[HSE06] diamond cubic elemental silicon, scandium interstitial (Sc_i), charge 0, spin 3/2, about Td symmetry, nucleus: Si with 4 Si at 2.34 to 2.45 Å and 1 Sc at 2.79 Å, 2.79 Å from the atom with the most spin, mean of 6 alike (remark: the ground state is unsure; sensitive to the k-mesh; the isotropic part lacks core polarization): smallest-magnitude principal value of the ²⁹Si hyperfine tensor = 3.71 MHz, ²⁹Si principal hyperfine coupling constant (intermediate in magnitude) = -3.80 MHz, largest-magnitude principal component of A(²⁹Si) = 3.88 MHz